Computed values

crystal	space group	system	functional	remark	result
adsorbate-free Ru (0001) facet	-	P atom (bonded to 3 Cl, and to Ru of the surface) of intact adsorbed PCl3, adsorbed at an areal density of 0.99/nm²	PBEsol ΔSCF on r²SCAN+rVV10 geometries	not checked against measurements; at best metastable, as a reacted form is lower	XPS chemical shift of P 2p3/2 vs. P bonded to 3 Cl in PCl3(g) (adsorbate-free surface work function added) -3.25 eV
amorphous 1:4:1 indium-gallium-zinc oxide	-	O atom (neighbours Ga at 1.91 Å (which has 5 O), Ga at 2.02 Å (4 O), In at 2.32 Å (6 O), In at 2.35 Å (6 O); 1.75 Å from the defect) at an O vacancy (charge +2; the missing O was bonded to 3 Ga; nearest metals Ga at 1.6 Å, Ga at 2.3 Å, Ga at 3.0 Å, Ga at 3.2 Å and Ga at 3.3 Å), 1 eV smearing, energy calibration from the experimental ZnO peak position	r²SCAN with a full core hole	such values missed their lab check; a learned potential made the glass; includes a lasting rearrangement of the glass	O K-edge XANES onset energy at σ = 0.25 Mb 531.81 eV; normalized first moment of the O K-edge XAS spectrum over 528–548 eV 538.57 eV; location of the 1st of 5 maxima in the O K-edge absorption cross-section 533.1 eV; O K-edge absorption peak energy (2nd of 5 peaks) 534.9 eV; O K-edge XAS peak energy E_peak (3rd of 5) 537.0 eV; location of the 4th of 5 maxima in the O K-edge absorption cross-section 540.0 eV
clean Y2O3(111), bixbyite (D5_3) structure	-	reaction Y(dmae)* + Hdmae(g) → Y(dmae)2* + H* (on O) (dmae = 2-dimethylaminoethoxide) at a top Y atom (originally bonded to 5 O), 1.94 nm² slab cell	ωB97M-V//r²SCAN+rVV10	not checked against measurements; a state may be metastable	reaction energy ΔE for taking up the ligand -2.20 eV
electron-impact fragmentation of CHF2CF2CHF2 gas into the cation CHF2CF2CHF⁺ and the atomic anion F⁻	-	parent molecule: 1,1,2,2,3,3-hexafluoropropane	CCSD(T)//ωB97X-D3(BJ)	not checked against measurements	thermochemical onset at 0 K 10.92 eV
α-quartz SiO2	P3221	Sn on Si's site next to interstitial Cu, charge 0, spin 1/2, about C1 symmetry, nucleus: O with 1 Si at 1.61 Å, 1 Cu at 2.05 Å and 1 Sn at 2.11 Å, 2.11 Å from the atom with the most spin	r²SCAN on HSE06 geometries	this charge is never the stable one	¹⁷O quadrupole coupling constant -2.63 MHz; Voronoi spin population of the atom 0.156 electrons
fluorinated m-HfO2(-111) at a coverage of 18.3 F atoms nm⁻²	-	surface Hf atom (bonded to 5 F and O, and to N of the adsorbate; 0.7 Å below the adsorbate-free surface's top heavy atom) beside intact adsorbed ZrCp(NMe2)3, adsorbed at an areal density of 0.76/nm²	r²SCAN+rVV10	the surface is metastable, as it has a lower form; partly dissociated, with a bond stretched by over 18%; a bond of the surface opens	smallest bond length d(Hf–F) 1.97 Å; distance from Hf to its farthest bonded F neighbor 2.23 Å; d(Hf–O) 2.31 Å; length of the Hf-N bond to the adsorbed species 2.15 Å
amorphous 5:1:6 indium-gallium-zinc oxide	-	O vacancy holding one H (charge 0; as H on metal; the missing O was bonded to 1 In, 1 Ga and 2 Zn; nearest metals Ga at 1.6 Å, In at 2.0 Å, Zn at 2.6 Å, Zn at 2.7 Å and Zn at 2.7 Å)	HSE06 on r²SCAN geometries	not checked against measurements; a learned potential made the glass; it may ionize in a larger cell; this form is never the stable one in HSE06	In, Ga and H hyperfine-induced ESR width (SD of the full spectrum about its centre) 195.7 mT; overall ESR hyperfine broadening from In, Ga and H nuclei (standard deviation σ, single dominant nucleus excluded) 50.3 mT; participation ratio P of the spin distribution (~160-atom cell, whole cell = 1) 0.055
hydroxylated β-Ga2O3(010), with 5.8 terminal OH and 5.8 bridging OH per nm²	-	surface Ga atom (bonded to 5 O, and to O of the adsorbate; 1.8 Å below the adsorbate-free surface's top heavy atom) beside intact adsorbed HCOOH, coverage 0.73 per nm²	r²SCAN+rVV10	partly dissociated, with a bond stretched by over 18%; at best metastable, as a reacted form is lower	smallest bond length d(Ga–O) 1.90 Å; distance from Ga to its farthest bonded O neighbor 2.08 Å; length of the Ga-O bond to the adsorbed species 2.12 Å
As on Ga's site near the interface of HfO2 on GaAs(110)	-	1.1 Å into the GaAs from interface 2, the lower (110) face of GaAs against HfO2, at a site bonded to 3 As + 1 O	DFT-HSE06	one site in one model; the defect moves or rebonds away from this site	net spin magnetic moment in charge state -2 0.00 μ_B; nearest-neighbor distance of the As atom, to As, charge state -2 2.461 Å; IAO partial charge on As (charge state -2) 0.16 e
rhenium-doped 2H-MoS2 (P63/mmc) at a doping level of 7.7×10²⁰ atoms/cm³ (4.17% Mo-site substitution)	-	bulk layered material, ordered neutral dopants, lattice constants fixed at pristine r2SCAN+rVV10 values, SOC neglected	TASK on r²SCAN+rVV10 geometries	the same calculation in HSE06 missed its lab check; the sampled k-points may miss some valleys	optical effective mass m*_opt of the dopant-free host with as many extra electrons and a uniform neutralizing background 0.747 m_0; unscreened ħω_p (undoped host, same electron count, jellium background) 1.19 eV
glassy As2Se3	-	reaction As-As + HCl → As-Cl + H-As of one molecule with one As-As bond, at a single 2.55 Å bond chosen to give a low transition state, with the attacked As bonded to 2 Se and 1 As and the departing As bonded to 1 Se and 2 As at 85° and 101° to the bond	transition-state theory on r²SCAN+rVV10	not checked against measurements; a learned potential made the glass; the highest of 2 saddles; a higher saddle may lie on the way; no tunnelling or back reaction	log₁₀ A (pre-exponential factor A in s⁻¹, with zero-point correction, 900 °C) 12.3
4H-SiC	P63mc	vanadium (V, which isn't a vacancy) on Si's site next to a vacancy of C, in its lowest form at each charge	DFT-r2SCAN	not checked against measurements	ΔV_rel (q = +1, EF = EV) -0.1 Å³; Ω_rel for q = +1 with EF at the conduction-band minimum 0.3 Å³; dE_f/dε_∥ ((001) biaxial strain, tension positive, charge state +1, EF = E_VBM) -71 meV/%; strain sensitivity of the charged-state formation energy at the VBM, q = +1, uniaxial tensile stress along [100], signed per unit tensile strain -28 meV/%
outward diffusive transport of hydrogen at the stepped (211)-oriented Rh surface	-	9.9 atoms of H per nm² adsorbed (7 per cell), weakest-bound atom's move from its most favourable site 2.15–4.3 Å below the surface to its most favourable site at most 2.15 Å below, the others remaining on the surface, no tunnelling contribution	BEEF-vdW + harmonic transition-state theory on rescaled rev-vdW-DF2 geometries and vibrations	not checked against measurements	decimal logarithm of the rate constant k in reciprocal seconds at 200 °C 8.4; decimal logarithm of the rate constant k in reciprocal seconds at 300 °C 9.2; decimal logarithm of the rate constant k in reciprocal seconds at 400 °C 9.7
C	Fd-3m	(O_C + O_C) complex, charge +1, spin 1/2, about Cs symmetry, nucleus: C with 4 C at 1.54 to 1.55 Å, 2.51 Å from the atom with the most spin, mean of 2 alike	r²SCAN on HSE06 geometries	-	Voronoi spin population of the atom 0.011 electrons
tetragonal (P42/nmc) Hf0.75Zr0.25O2 with Al on 6.25% of the cation sites and compensating vacancies on 1.56% of the O sites	-	stress-free, one quasi-random Hf23Zr7Al2O63 cell	DFT (LDA)	not checked against measurements; the tetragonal cell is distorted, and is tetragonal only on average; the cell is held, and may deform if free	one third of the trace of the optical dielectric tensor 5.14
Si-doped InSb (F-43m, 9.0×10²⁰ cm⁻³, 6.25% of In sites substituted)	-	periodically arranged neutral impurities, cell dimensions from r2SCAN+rVV10 for the undoped crystal, no spin-orbit interaction	TASK on r²SCAN geometries	not checked against measurements	free-electron density normalized to the dopant density (n/N_dop) 1
OH on C6H6-precovered Mo(110) (1.7 C6H6/nm²)	-	slab cell with a surface area of 1.75 nm²	RPBE//rev-vdW-DF2	the same calculation in rev-vdW-DF2 missed its lab check on clean surfaces	formation energy referenced to gas-phase H2O and H2 -0.66 eV
the aqueous cleavage of the Ga-P bond of Ga(OH)2(H2O)-PH2 (a cluster model of GaP) by water	-	2 further explicit waters, in pure water, hydrolysis	r²SCAN-D4/SMD//B3LYP-D4	this method missed its lab check; includes the metal's uptake of water; the metal may hold too few waters	Gibbs free energy of the intermediate (bond intact, no new ligand other than water on the metal) relative to the separated reactants at 25 °C 1.4 kJ/mol
P63mc AlN containing 1.3×10²¹ cm⁻³ of C_Al substitutional defects (2.78% of Al sites)	-	supercell with periodic neutral dopants, lattice constants from r2SCAN for the undoped host, m site, no spin-orbit	DFT-r2SCAN	not checked against measurements	doping-induced energy shift of the lowest VBM sublevel, majority spin -0.429 eV; spectral weight of the lowest component of the split valence band maximum in the majority-spin channel 9 %; ΔE on doping, 2nd-lowest split VBM level (majority spin) 0.035 eV; majority-spin spectral weight carried by the second-lowest level arising from the splitting of the valence band maximum (VBM) 82 %
rutile SnO2	-	Cr_Sn, charge +2, spin 1, about C2v symmetry, nucleus: Cr with 6 O at 1.67 to 2.26 Å, part of the defect and with the most spin	DD-PBE0 on HSE06 geometries	-	Voronoi spin population of the atom 1.179 electrons
free-standing (111) slab of polar orthorhombic (Pca21) Hf0.5Zr0.5O2 with 5 cation layers	-	polar along c, Hf and Zr alternating plane by plane, strained biaxially to -1.5%, 1 OH⁻ at the positive end and 1 H⁺ at the negative end of the polarization, per 44 Å² cell	r²SCAN on r²SCAN+rVV10 geometries	not checked against measurements; the bare film is only metastable	ΔE_rxn per pair of charges added to the faces (clean-slab reference, H2O consumed, exothermic if negative) -2.405 eV
AlN(0001) with 3/4 ML of F (1 ML = one per top-layer Al atom)	-	surface Al atom (bonded to 3 N, and to O of the adsorbate; 1.8 Å below the adsorbate-free surface's top heavy atom) beside intact adsorbed H2O, adsorbed at an areal density of 1.00/nm²	r²SCAN on r²SCAN+rVV10 geometries	the slab has an unscreened polarization field; a bond of the surface opens	Bader effective charge of aluminum in the ground state 2.42 e; Q_Bader of Al (final state, incl. core-hole charge) 2.75 e
gaseous RuO2Br	-	name: bromodioxoruthenium	G0W0@ωB97X-D3(BJ)//ωB97X-D3(BJ)	not checked against measurements	EB of occupied level 13 (numbered from the HOMO, degenerate levels grouped) 24.6 eV; EB of occupied level 14 (numbered from the HOMO, degenerate levels grouped) 29.3 eV; EB of occupied level 15 (numbered from the HOMO, degenerate levels grouped) 30.2 eV
GaN(10-10), with one NH2 on each top Ga and one H on each top N	-	band of the antisymmetric Si-C stretch of CH3 bonded to Si (mixed with the rock of CH3 bonded to Si; 2 modes per cell) at the reacting site after the step N-H* + SiMe3(NMe2) → N-SiMe3* + HNMe2, 1.0 nm² cell	DFT-PBEsol	another conformer than in r2SCAN+rVV10; the product may have lower forms	ω_harm (intensity-weighted mean) 667 cm^-1
a shorted capacitor of polar (Pca21) ZrO2 (001) between Si-ended WSi2(001) electrodes	-	8 cation planes thick, tetragonal WSi2 strained to fit the film, abrupt single-domain model, polarization counted from cubic fluorite, polarized from bottom to top, with one O moved from the film's outermost layer into the electrode at the bottom interface, one per 53 Å², neutral cell	RPBE on r²SCAN+rVV10 geometries	the same calculation in r2SCAN+rVV10 missed its lab check	energy to transfer that O atom into the electrode 3.53 eV
perovskite-phase SrHfO3 with In occupying 1 of the Hf sites and F occupying 1 of the O sites in 8 formula units	-	minimum-energy configuration among those sampled, fully optimized, P1 symmetry, a ≤ b ≤ c in pseudocubic notation, monodomain, clamped-cell response at 0 K	DFT-PBEsol	the same calculation in r2SCAN+rVV10 missed its lab check	minimum principal static relative permittivity 23.6; median eigenvalue of the static permittivity tensor εs 26.7; ε_static (largest eigenvalue) 29.4
a single Ru adatom on Ni(111) under 1.5% of biaxial tension	-	-	transition-state theory on r²SCAN+rVV10 with RPBE's prefactor	not checked against measurements; only a scale, as the barrier is under 3 kT	rate constant k_hop(250 °C) per path, easiest direction 2.4e+11 s⁻¹; rate constant k_hop(400 °C) per path, easiest direction 4e+11 s⁻¹
an O vacancy with added NH near the interface of amorphous La2O3 on amorphous SiO2	-	0.5 Å into the amorphous La2O3 from interface 1	DFT-HSE06	one site in one model; the passivant doesn't stay bonded at the defect; its depth differs with its charge	net spin magnetic moment in charge state +5 1 μ_B; Hirshfeld spin on the main spin-bearing atom, N, q = +5 0.53 μ_B
ordered Mg0.5Zn0.5Se	P-4m2	Si_i, ordered alloy	DD-RSH-CAM	a lower state may be missing; a charge may not be stable; this method missed its lab check on levels	emission linewidth at 300 K for hole capture by the +1 charge state 0.62 eV
α-quartz GeO2	-	(Y_Ge + F_O) complex, charge -2, atom: O with 1 Ge at 1.70 Å and 1 Y at 2.12 Å, 2.1 Å from the defect	PBEsol ΔSCF on r²SCAN geometries	such values missed their lab check	ΔEB(O 1s) relative to the perfect crystal -2.66 eV
bare Ta(110)	-	ordered monolayer of the alkyne C10H18 (R-C≡CH → RCC* + ½ H2, R = octyl), 3.72 molecules per nm², 2 per cell	r²SCAN+rVV10 on rev-vdW-DF2 geometries	this kind of calculation missed its lab check; such changes were mostly too negative	work function shift relative to the uncoated surface -1.14 eV
the reaction SiFI3* → SiI3* + F* on Si-terminated HfSi(210) (axes b < c < a)	-	-	rev-vdW-DF2	this method missed its lab check; it probably has a faster way to split	ETS relative to the gas-phase reactant -1.36 eV